DFT results

SiNCl(010) surface (Pca2_1, no. 29) by DFT (r2SCAN) => valence band maximum below the vacuum level 7.72 eV
β-PbO(100) surface by r2SCAN+rVV10 => valence band maximum below the vacuum level 5.00 eV
ScAlF6 (Fm-3m), (100) surface by DFT (r2SCAN) => valence band maximum below the vacuum level 10.34 eV
sodium zinc sulfide (Na2Zn2S3) (C2/c, no. 15), (20-1) slab by r2SCAN+rVV10 => valence band maximum below the vacuum level 4.94 eV